Q: What does DD-PBE0 on HSE06 geometries give for interstitial N in 4H-SiC in P63mc (4H polytype, charge +2, spin 1/2, about Cs symmetry)?
A: The net spin magnetization summed over all C sites is 0.38 electrons, the net spin magnetization summed over all N sites is 0.44 electrons and the net spin magnetization summed over all Si sites is 0.17 electrons.